First-principles data

compound; space group; case; theory; ionization energy [eV]
GST124; -; 2D form; PBE; 4.94
wurtzite MgS; P63mc; (10-10) surface, 3.5 Å film; LDA; 6.60